Si (silicon), nitrogen interstitial, M_tot = 1 μ_B at q = 0, M_tot = 0 μ_B at q = -1, metastable state at q = -1 | HSE06 | generalized coordinate change ΔQ, charge states 0/-1: 2.52 amu^½ Å | largest atomic displacement between the 0 and -1 charge states: 0.29 angstrom
monoclinic hafnia (P2₁/c, monoclinic), substitutional iron impurity at the hafnium site, spin-polarized, total moment 4 μB at charge state 0 and 5 μB at charge state -1 | HSE06 (remark: the spin is unsure) | generalized coordinate change ΔQ, charge states 0/-1: 2.61 amu^½ Å | largest atomic displacement between the 0 and -1 charge states: 0.19 angstrom
GaN (gallium nitride), substitutional germanium impurity at the nitrogen site, spin-polarized, total moment 2 μB at charge state +3 and 3 μB at charge state +2 | HISS (remark: one charge is never the lowest (negative U); the same atoms are lower as another defect; the spin is unsure) | generalized coordinate change ΔQ, charge states +3/+2: 8.20 amu^½ Å | largest atomic displacement between the +3 and +2 charge states: 0.71 angstrom
4H-silicon carbide, substitutional manganese impurity at the silicon site, Si(h) site, total magnetization 2 μ_B (q = +1) and 3 μ_B (q = 0) | r2SCAN | generalized coordinate change ΔQ, charge states +1/0: 0.73 amu^½ Å | largest atomic displacement between the +1 and 0 charge states: 0.10 angstrom
beta-silicon nitride, substitutional hafnium impurity at the silicon site, spin-polarized, total moment 1 μB at charge state -1 and 0 μB at charge state -2 | HISS | generalized coordinate change ΔQ, charge states -1/-2: 2.26 amu^½ Å | largest atomic displacement between the -1 and -2 charge states: 0.23 angstrom
alpha-quartz silica, oxygen vacancy paired with a substitutional tin impurity at the silicon site, spin-polarized, total moment 1 μB at charge state -1 and 0 μB at charge state -2 | HSE06 (remark: the same atoms are lower as another defect) | generalized coordinate change ΔQ, charge states -1/-2: 4.03 amu^½ Å | largest atomic displacement between the -1 and -2 charge states: 0.39 angstrom